{"compound": "Cs2KRbTe2", "space_group": "P-4m2, no. 115", "method": "MACE-MPA-0 (machine-learned potential)", "ΔE_mix vs. F-43m CsRbTe and F-43m CsKTe [meV atom⁻¹]": 0.073}